Relaxed structures from a DFT study of these cases, among others:
- the reaction HCl(g) → HCl(surface, split or whole) on initially bare InP(110), after adsorbing 0.7 HCl per nm²
- the removal of one surface atom as InCl(g) on initially bare InP(110), after adsorbing 0.7 HCl per nm²
- the removal of one surface atom as In(g) on bare InP(110)
- the reaction HCl(g) → HCl(surface, split or whole) on initially bare InP(110), after adsorbing 2.0 HCl per nm²
- the removal of one surface atom as InCl(g) on initially bare InP(110), after adsorbing 2.0 HCl per nm²
- the removal of one surface atom as InCl3(g) on initially bare InP(110), after adsorbing 2.0 HCl per nm²
- the removal of one surface atom as PCl3(g) on initially bare InP(110), after adsorbing 2.0 HCl per nm²
- the reaction HCl(g) → HCl(surface, split or whole) on initially bare InP(110), after adsorbing 4.1 HCl per nm²

They can include metastable forms and reference structures, such as a clean host or a free molecule. Learned potentials proposed many of the starting structures, and made any amorphous part.

The surface at one coverage (ClHIn30P30), relaxed in r2SCAN+rVV10 with the first 24 atoms held:
62
Lattice="12.4857 0 0 0 11.7716 0 0 0 28" pbc="T T F"
P 2.082 1.655 2
P 6.243 1.657 2.001
P 10.404 1.655 2
P 2.081 7.543 2.002
P 6.243 7.545 2.001
P 10.405 7.543 2.002
In 0 0.414 2.65
In 4.163 0.413 2.651
In 8.323 0.413 2.651
In 0 6.3 2.651
In 4.162 6.301 2.651
In 8.323 6.301 2.651
In 2.083 2.927 4.23
In 6.243 2.928 4.231
In 10.403 2.927 4.23
In 2.08 8.813 4.234
In 6.243 8.815 4.232
In 10.406 8.813 4.234
P 0 4.403 4.308
P 4.162 4.407 4.311
P 8.323 4.407 4.311
P 0 10.293 4.313
P 4.161 10.292 4.313
P 8.325 10.292 4.313
In 0.007 0.002 6.402
In 8.333 0.009 6.385
P 2.08 1.507 6.385
P 6.237 1.483 6.361
P 10.409 1.501 6.39
In 0.005 5.88 6.391
In 4.156 5.907 6.391
In 8.325 5.909 6.387
P 2.071 7.396 6.39
P 6.241 7.404 6.402
P 10.417 7.387 6.382
In 4.142 11.769 6.41
In 6.227 2.997 8.412
P 8.328 10.251 8.44
In 10.417 2.929 8.534
P 0.021 4.382 8.461
P 4.141 4.43 8.485
P 8.337 4.407 8.464
In 10.432 8.797 8.538
P 0.008 10.308 8.497
P 4.147 10.322 8.483
In 2.105 2.88 8.563
In 2.095 8.812 8.551
In 6.198 8.815 8.578
In 8.506 0.316 10.113
In 0.01 6.283 10.112
In 8.322 6.315 10.115
In 0.029 0.427 10.177
In 4.156 6.335 10.158
P 6.215 1.364 10.401
In 3.942 0.05 10.541
P 2.066 1.707 10.82
P 10.43 1.692 10.81
P 6.256 7.544 10.806
P 10.415 7.529 10.765
P 2.06 7.551 10.788
H 6.361 2.232 11.511
Cl 4.222 10.42 12.441

The surface at one coverage (Cl3H3In30P30), relaxed in r2SCAN+rVV10 with the first 24 atoms held:
66
Lattice="12.4857 0 0 0 11.7716 0 0 0 28" pbc="T T F"
P 2.082 1.655 2
P 6.243 1.657 2.001
P 10.404 1.655 2
P 2.081 7.543 2.002
P 6.243 7.545 2.001
P 10.405 7.543 2.002
In 0 0.414 2.65
In 4.163 0.413 2.651
In 8.323 0.413 2.651
In 0 6.3 2.651
In 4.162 6.301 2.651
In 8.323 6.301 2.651
In 2.083 2.927 4.23
In 6.243 2.928 4.231
In 10.403 2.927 4.23
In 2.08 8.813 4.234
In 6.243 8.815 4.232
In 10.406 8.813 4.234
P 0 4.403 4.308
P 4.162 4.407 4.311
P 8.323 4.407 4.311
P 0 10.293 4.313
P 4.161 10.292 4.313
P 8.325 10.292 4.313
In 4.151 0.002 6.409
In 8.321 0.004 6.409
P 2.077 1.498 6.385
P 6.239 1.498 6.376
P 10.413 1.478 6.362
In 0.002 5.876 6.403
In 4.147 5.887 6.394
In 8.339 5.921 6.383
P 2.074 7.381 6.386
P 6.232 7.378 6.37
P 10.423 7.398 6.392
In 0.013 11.758 6.406
In 10.368 2.995 8.41
In 6.293 2.977 8.461
P 0.019 4.38 8.485
P 4.154 4.382 8.476
P 8.329 4.481 8.46
In 2.109 8.798 8.536
In 6.239 8.866 8.45
P 12.475 10.241 8.471
P 4.151 10.321 8.477
P 8.334 10.297 8.471
In 2.093 2.86 8.563
In 10.359 8.745 8.594
In 12.465 6.286 10.144
In 0.19 0.296 10.166
In 3.991 6.237 10.16
P 10.401 1.387 10.429
In 4.003 0.058 10.543
P 6.203 1.405 10.463
In 8.543 5.963 10.542
P 6.282 7.261 10.466
In 8.278 11.721 10.576
P 2.095 1.693 10.846
P 2.029 7.572 10.813
P 10.448 7.566 10.845
H 6.149 8.166 11.547
H 10.475 2.242 11.553
H 6.269 2.251 11.594
Cl 8.372 4.268 12.237
Cl 4.222 10.26 12.323
Cl 8.339 10.297 12.454

The surface at one coverage (Cl6H6In30P30), relaxed in r2SCAN+rVV10 with the first 24 atoms held:
72
Lattice="12.4857 0 0 0 11.7716 0 0 0 28" pbc="T T F"
P 2.082 1.655 2
P 6.243 1.657 2.001
P 10.404 1.655 2
P 2.081 7.543 2.002
P 6.243 7.545 2.001
P 10.405 7.543 2.002
In 0 0.414 2.65
In 4.163 0.413 2.651
In 8.323 0.413 2.651
In 0 6.3 2.651
In 4.162 6.301 2.651
In 8.323 6.301 2.651
In 2.083 2.927 4.23
In 6.243 2.928 4.231
In 10.403 2.927 4.23
In 2.08 8.813 4.234
In 6.243 8.815 4.232
In 10.406 8.813 4.234
P 0 4.403 4.308
P 4.162 4.407 4.311
P 8.323 4.407 4.311
P 0 10.293 4.313
P 4.161 10.292 4.313
P 8.325 10.292 4.313
P 2.081 1.484 6.369
P 6.242 1.483 6.369
P 10.404 1.484 6.369
In -0.001 5.879 6.408
In 4.162 5.882 6.411
In 8.323 5.882 6.411
P 2.08 7.367 6.37
P 6.242 7.369 6.369
P 10.405 7.367 6.37
In -0.001 11.769 6.412
In 4.161 11.769 6.412
In 8.323 11.769 6.412
In 2.081 2.944 8.457
In 6.243 2.944 8.457
In 10.404 2.944 8.457
P 0 4.41 8.475
P 4.162 4.41 8.477
P 8.323 4.41 8.477
In 2.08 8.83 8.457
In 6.242 8.83 8.457
In 10.405 8.83 8.457
P 0 10.296 8.477
P 4.161 10.295 8.476
P 8.324 10.295 8.477
P 2.081 1.397 10.503
P 6.243 1.396 10.503
P 10.404 1.397 10.503
P 2.081 7.283 10.503
P 6.243 7.283 10.503
P 10.405 7.283 10.503
In 0 5.833 10.592
In 4.162 5.834 10.594
In 8.324 5.834 10.594
In 0 11.72 10.594
In 4.162 11.719 10.593
In 8.324 11.719 10.594
H 2.082 2.243 11.635
H 6.243 2.242 11.635
H 10.404 2.243 11.635
H 2.081 8.129 11.635
H 6.243 8.129 11.635
H 10.406 8.129 11.635
Cl -0.001 4.238 12.342
Cl 4.161 4.239 12.344
Cl 8.323 4.239 12.344
Cl 0 10.125 12.344
Cl 4.161 10.124 12.344
Cl 8.323 10.124 12.344

The surface at one coverage (Cl9H9In30P30), relaxed in r2SCAN+rVV10 with the first 24 atoms held:
78
Lattice="12.4857 0 0 0 11.7716 0 0 0 28" pbc="T T F"
P 2.082 1.655 2
P 6.243 1.657 2.001
P 10.404 1.655 2
P 2.081 7.543 2.002
P 6.243 7.545 2.001
P 10.405 7.543 2.002
In 0 0.414 2.65
In 4.163 0.413 2.651
In 8.323 0.413 2.651
In 0 6.3 2.651
In 4.162 6.301 2.651
In 8.323 6.301 2.651
In 2.083 2.927 4.23
In 6.243 2.928 4.231
In 10.403 2.927 4.23
In 2.08 8.813 4.234
In 6.243 8.815 4.232
In 10.406 8.813 4.234
P 0 4.403 4.308
P 4.162 4.407 4.311
P 8.323 4.407 4.311
P 0 10.293 4.313
P 4.161 10.292 4.313
P 8.325 10.292 4.313
P 6.234 7.328 6.319
P 10.433 7.338 6.306
In 8.328 0.03 6.408
P 2.065 1.506 6.391
P 6.222 1.481 6.378
P 10.426 1.504 6.401
In 0.03 5.84 6.447
In 4.131 5.862 6.415
In 8.338 5.9 6.389
P 2.076 7.366 6.376
In 0.01 11.755 6.433
In 4.131 11.766 6.422
In 6.221 8.894 8.285
In 10.416 8.903 8.279
P 8.329 4.327 8.372
In 6.215 2.924 8.485
In 2.041 2.978 8.491
In 10.493 2.98 8.508
P 4.155 4.404 8.49
P 4.106 10.234 8.455
P 0.046 10.254 8.502
P 8.316 10.298 8.477
P 0.013 4.524 8.621
In 2.062 8.646 8.593
H 8.294 5.157 9.51
Cl 10.236 7.155 10.02
Cl 6.22 7.244 10.191
P 2.181 1.335 10.464
P 6.289 1.355 10.504
P 10.471 1.372 10.495
In 3.947 5.953 10.496
In 4.235 11.628 10.569
In 0.068 11.706 10.603
In 8.39 11.706 10.608
In 0.216 5.961 10.848
P 2.137 7.608 10.895
H 2.191 2.124 11.634
H 6.244 2.183 11.649
H 10.47 2.174 11.655
Cl 8.507 4.161 11.998
Cl 0.328 3.905 12.167
Cl 4.728 4.684 12.356
Cl 8.576 10.123 12.379
Cl 4.484 10.185 12.431
Cl 0.152 10.408 12.573
H 6.386 8.059 12.822
H 11.042 8.272 12.95
P 11.336 6.893 12.969
In 9.156 5.811 13.586
P 7.041 7.365 13.852
H 12.06 6.809 14.178
H 6.007 6.622 14.443
H 7.249 8.377 14.805
Cl 8.997 5.004 15.788

The surface at one coverage (Cl9H9In30P30), relaxed in r2SCAN+rVV10 with the first 24 atoms held:
78
Lattice="12.4857 0 0 0 11.7716 0 0 0 28" pbc="T T F"
P 2.082 1.655 2
P 6.243 1.657 2.001
P 10.404 1.655 2
P 2.081 7.543 2.002
P 6.243 7.545 2.001
P 10.405 7.543 2.002
In 0 0.414 2.65
In 4.163 0.413 2.651
In 8.323 0.413 2.651
In 0 6.3 2.651
In 4.162 6.301 2.651
In 8.323 6.301 2.651
In 2.083 2.927 4.23
In 6.243 2.928 4.231
In 10.403 2.927 4.23
In 2.08 8.813 4.234
In 6.243 8.815 4.232
In 10.406 8.813 4.234
P 0 4.403 4.308
P 4.162 4.407 4.311
P 8.323 4.407 4.311
P 0 10.293 4.313
P 4.161 10.292 4.313
P 8.325 10.292 4.313
P 6.222 1.457 6.305
In 8.321 0.021 6.375
P 2.085 1.456 6.36
P 10.407 1.471 6.363
In 0.031 5.874 6.415
In 4.144 5.889 6.414
In 8.326 5.917 6.397
P 2.089 7.41 6.41
P 6.224 7.384 6.391
P 10.433 7.36 6.368
In 0.002 11.749 6.424
In 4.154 11.723 6.461
In 6.243 3.037 8.266
P 8.335 10.177 8.319
In 10.366 2.935 8.434
P 12.484 4.34 8.443
In 2.084 2.868 8.472
P 4.127 4.392 8.483
P 8.327 4.441 8.459
In 6.172 8.828 8.513
In 10.46 8.781 8.484
In 2.13 8.88 8.529
P 0.006 10.303 8.512
P 4.187 10.404 8.644
H 8.329 10.998 9.462
Cl 6.495 1.301 10.011
P 2.009 7.22 10.479
P 6.196 7.236 10.519
P 10.38 7.224 10.511
P 2.121 1.356 10.555
P 10.481 1.5 10.572
In 4.11 5.813 10.613
In 8.275 5.806 10.626
In 12.445 5.753 10.551
H 9.304 0.743 10.744
In 0.012 11.694 10.656
In 4.227 11.702 10.961
H 2.011 2.263 11.635
H 10.444 2.344 11.697
H 1.957 7.998 11.654
H 6.186 8.042 11.675
H 10.44 8.057 11.65
Cl 8.163 10.007 11.775
Cl 3.921 9.621 12.181
Cl 8.254 4.17 12.32
Cl 12.451 4.177 12.322
Cl 4.026 4.25 12.386
Cl 12.429 10.087 12.382
H 5.754 2.168 13.011
P 5.478 0.787 13.058
In 7.594 11.274 13.767
Cl 9.387 0.998 14.043
H 4.575 0.723 14.14
Cl 7.078 9.773 15.469

The surface at one coverage (Cl12H12In30P30), relaxed in r2SCAN+rVV10 with the first 24 atoms held:
84
Lattice="12.4857 0 0 0 11.7716 0 0 0 28" pbc="T T F"
P 2.082 1.655 2
P 6.243 1.657 2.001
P 10.404 1.655 2
P 2.081 7.543 2.002
P 6.243 7.545 2.001
P 10.405 7.543 2.002
In 0 0.414 2.65
In 4.163 0.413 2.651
In 8.323 0.413 2.651
In 0 6.3 2.651
In 4.162 6.301 2.651
In 8.323 6.301 2.651
In 2.083 2.927 4.23
In 6.243 2.928 4.231
In 10.403 2.927 4.23
In 2.08 8.813 4.234
In 6.243 8.815 4.232
In 10.406 8.813 4.234
P 0 4.403 4.308
P 4.162 4.407 4.311
P 8.323 4.407 4.311
P 0 10.293 4.313
P 4.161 10.292 4.313
P 8.325 10.292 4.313
P 2.086 1.371 6.275
P 6.237 1.426 6.33
P 2.095 7.357 6.337
P 10.381 1.484 6.367
In 4.203 5.938 6.381
In 12.476 5.928 6.363
P 6.268 7.425 6.375
P 10.38 7.367 6.362
In 12.441 11.739 6.444
In 8.304 5.877 6.461
In 4.17 11.645 6.518
In 8.334 11.725 6.475
In 2.053 2.907 8.233
In 6.337 2.974 8.316
P 4.162 4.296 8.342
In 2.231 8.97 8.281
In 10.391 2.992 8.413
P 0.03 4.381 8.357
In 6.119 9.04 8.384
In 10.39 8.748 8.5
P 0.008 10.194 8.481
P 8.323 4.48 8.633
P 8.35 10.284 8.62
P 4.129 10.507 8.776
H 4.093 5.07 9.518
Cl 6.046 7.091 9.961
Cl 6.364 1.344 10.181
Cl 2.064 7.274 10.228
Cl 2.017 1.542 10.272
P 10.6 1.425 10.385
P 10.402 7.05 10.43
In 0.059 5.743 10.455
In 12.474 11.515 10.64
In 8.59 11.608 10.827
In 8.171 5.737 10.95
H 10.714 2.243 11.529
H 10.591 7.864 11.565
Cl 5.724 4.385 11.72
Cl 6.181 10.129 11.68
Cl 10.409 10.202 11.99
H 3.991 0.517 12.309
Cl 9.018 3.878 12.447
Cl 0.667 4.55 12.386
Cl 1.391 10.722 12.359
H 3.712 6.391 12.818
P 7.655 7.087 13.127
P 8.061 0.728 13.204
P 4.229 1.433 13.349
H 3.053 2.206 13.312
In 6.587 2.768 13.338
H 8.772 7.911 13.389
In 5.546 8.525 13.498
P 3.273 7.513 13.573
H 9.254 1.114 13.847
H 7.566 11.503 14.076
H 7.793 6.163 14.183
H 4.003 0.624 14.478
H 3.657 6.902 14.804
Cl 6.007 9.996 15.339
Cl 6.438 3.907 15.392

The surface at one coverage (Cl12H12In30P30), relaxed in r2SCAN+rVV10 with the first 24 atoms held:
84
Lattice="12.4857 0 0 0 11.7716 0 0 0 28" pbc="T T F"
P 2.082 1.655 2
P 6.243 1.657 2.001
P 10.404 1.655 2
P 2.081 7.543 2.002
P 6.243 7.545 2.001
P 10.405 7.543 2.002
In 0 0.414 2.65
In 4.163 0.413 2.651
In 8.323 0.413 2.651
In 0 6.3 2.651
In 4.162 6.301 2.651
In 8.323 6.301 2.651
In 2.083 2.927 4.23
In 6.243 2.928 4.231
In 10.403 2.927 4.23
In 2.08 8.813 4.234
In 6.243 8.815 4.232
In 10.406 8.813 4.234
P 0 4.403 4.308
P 4.162 4.407 4.311
P 8.323 4.407 4.311
P 0 10.293 4.313
P 4.161 10.292 4.313
P 8.325 10.292 4.313
P 2.081 7.367 6.335
P 10.402 7.378 6.345
P 2.078 1.469 6.38
P 6.242 1.473 6.38
P 10.407 1.488 6.407
In 4.164 5.911 6.399
In 8.328 5.911 6.379
In 12.482 5.915 6.368
P 6.248 7.377 6.352
In 4.16 11.744 6.434
In 8.332 11.75 6.437
In 12.477 11.742 6.442
P 0.003 4.372 8.37
P 4.147 4.367 8.423
P 8.334 4.358 8.381
In 2.068 2.906 8.489
In 6.237 2.938 8.469
In 10.423 2.91 8.544
In 2.073 8.759 8.462
In 6.259 8.793 8.471
In 10.392 8.774 8.474
P 4.156 10.226 8.486
P 12.48 10.225 8.494
P 8.333 10.277 8.523
H 0.024 5.235 9.486
H 8.307 5.229 9.489
H 4.146 5.182 9.578
Cl 2.082 7.154 10.211
Cl 6.252 7.165 10.217
Cl 10.341 7.158 10.226
P 2.056 1.379 10.526
P 6.219 1.369 10.472
In 4.129 11.681 10.549
In 8.385 0.016 10.57
P 10.473 1.458 10.641
In 12.47 11.662 10.576
H 6.171 2.194 11.619
Cl 8.394 3.995 11.929
Cl 12.47 4.368 11.98
Cl 4.168 10.406 12.547
Cl 8.277 10.45 12.531
In 2.002 2.772 12.603
Cl 12.437 10.364 12.551
Cl 3.584 4.537 12.724
In 10.608 2.838 12.81
H 7.761 7.609 12.917
H 5.862 6.998 13.428
In 7.803 5.056 14.126
P 7.038 7.401 14.122
H 4.889 1.124 14.227
Cl 0.22 1.972 14.232
P 3.526 1.399 14.425
H 10.247 11.605 14.521
H 8.213 0.65 14.646
P 9.55 1.053 14.552
Cl 10.213 4.581 14.712
H 3.057 0.182 14.946
Cl 6.792 3.182 15.189
H 3.605 2.176 15.598
H 9.81 1.503 15.859
